Calculated properties

## Ti2O3 (Cc)
HSE06 results
mean altermagnetic splitting in HSE06: 0.015 eV

## CrYSbO$_{6}$ (Cc, monoclinic)
a test of r2SCAN+U's magnetic order (no splitting calculated) results
remark: not an altermagnet
mean altermagnetic splitting in HSE06: 0.000 eV

## GaMn$_{3}$Cs$_{3}$AsF$_{9}$ (P2, monoclinic)
HSE06 results
mean altermagnetic splitting in HSE06: 0.083 eV

## Fe$_{2}$Se$_{3}$ (C2/c, monoclinic)
a test of r2SCAN's magnetic order (no splitting calculated) results
mean altermagnetic splitting in HSE06: 0.000 eV

## VFe$_{2}$O$_{5}$ (P$\bar{1}$, triclinic)
a test of r2SCAN+U's magnetic order (no splitting calculated) results
remark: not an altermagnet
mean altermagnetic splitting in HSE06: 0.000 eV

## ReInO$_{4}$ (I4$_{1}$md, tetragonal)
a test of r2SCAN's magnetic order (no splitting calculated) results
remark: not an altermagnet
mean altermagnetic splitting in HSE06: 0.000 eV

## CuCaO$_{2}$ (P4/mmm, tetragonal)
a test of r2SCAN's magnetic order (no splitting calculated) results
mean altermagnetic splitting in HSE06: 0.000 eV

## Ti$_{2}$Mn$_{2}$Ba$_{4}$O$_{11}$ (P4$_{2}$/mmc, tetragonal)
HSE06 results
mean altermagnetic splitting in HSE06: 0.329 eV